crystal & space group & method & computed least direct gap [eV] & experiment \\
\hline
BaTa4O11 & P6322 & HSE06 & 5.13 & - \\
WO$_3$ & R3c, rhombohedral & HSE06 & 3.53 & WO3 (P21/c): smallest direct gap = 3.5 eV (direct optical gap, photoelectrochemical) \\